Computed values

We ran DFT (PBEsol) on AlAsO4 (Cmmm) and found that its orientationally averaged effective hole mass (harmonic average) is 1.252 m_e, its isotropic shear modulus μ (Hill approximation) is 141.7 GPa, its Young's modulus (Voigt–Reuss–Hill average) is 350.1 GPa, its total energy with respect to the I-4 structure is -62.07 meV atom⁻¹, its Poisson's ratio (Voigt–Reuss–Hill average) is 0.236 and its longitudinal wave speed cL in a polycrystal is 9.044 km s⁻¹.